1. Ca₆AlPbO₂ (calcium aluminum lead oxide) (Fm3̄m): DFT (PBEsol) bulk modulus B 56 GPa